Computed values

DFT (r2SCAN) predicts that a dilute Mn impurity in Sc₃S₄ (scandium sulfide) (#12) (remark: it replaces Sc; with a chemical potential of -2.62 eV for the replaced atom) has an impurity solution energy relative to its pure element of -0.15 eV.
DFT (r2SCAN) gives a (001) slab of MgGa₂V₃O₈ (magnesium gallium vanadium oxide) (#12) (top layer Ga, then 4 O, from the bulk band edges) an electron affinity (EA) of 3.86 eV.
RPA+ on r²SCAN's orbitals gives Feᵢ diffusion in disilicon dinitride oxide (Si₂N₂O) (orthorhombic, neutral charge state, unpaired electrons: 2) (remark: this method missed its lab check) a migration energy along the [0 0 1] direction of 0.46 eV.
r²SCAN with HSE06 band edges gives B on Si's site in α-Si3N4 (P31c) (site 6c at 0.09 0.83 0.29, in the growth that favours it most) a formation energy with the Fermi level at midgap of 1.20 eV.